{"formula": "Zr3TiNb4O12N4", "sg": "P1, No. 1", "xc": "HSE06", "formation energy [eV per atom]": -2.62}
{"formula": "MnGe3O8", "sg": "Cmmm, No. 65", "case": "temperature: 300, mass of: Mn, mass: 47.9", "xc": "Boltzmann equation in r²SCAN, with Mn's mass set to 47.9", "remark": "without scattering by spins", "orientation-averaged phonon thermal conductivity at 300 K from the Boltzmann transport equation using r²SCAN and a modified mass for one element [W/m-K]": 38.75, "largest principal value of the r2SCAN BTE lattice thermal conductivity tensor at 300 K with the mass of one element artificially altered [W/m-K]": 49.27, "lowest directional κL at 300 K (r2SCAN, phonon BTE, mass of one element altered) [W/m-K]": 31.70, "r2SCAN-BTE phonon thermal conductivity anisotropy factor (highest/lowest direction) at 300 K after changing the atomic mass of one element": 1.55, "orientationally averaged lattice thermal conductivity κl at 300 K with monoisotopic elements and mass substitution on one species (Peierls–Boltzmann equation, r2SCAN) [W/m-K]": 40.44, "r2SCAN phonon thermal conductivity in the a direction at 300 K from Boltzmann transport theory with one element's mass artificially altered [W/m-K]": 35.28}
{"formula": "SnGe3S4", "sg": "R3, No. 146", "xc": "r²SCANh", "remark": "without LO-TO splitting", "top zone-centre optical mode [cm⁻¹]": 299}
{"formula": "Cs4PrDy2BiSeS7", "sg": "Cm, No. 8", "case": "(010) face", "xc": "r2SCAN", "surface energy [J/m²]": 0.41}